We ran optB88-vdW on Mo3Rh (#223) (remark: doubtful: it includes the strain energy of another functional's geometry) and found that its formation energy is 0.03 eV per atom.

When Ca2AgO3 (#12) is calculated with r2SCAN meta-GGA, the volume is 13.6 Å³ per atom.

When Ge2SnPbC2 (#44) (SL with (m, n) = (1, 1)) is calculated with DFT (PBEsol) (remark: doubtful: the cells may differ in a second way, such as a distortion that only some of them made, so their differences needn't come from the stated change), the volume is 20.1 Å³ per atom.

When LaZnSi (#109) is calculated with DFT (PBEsol), the formation energy is -0.65 eV per atom.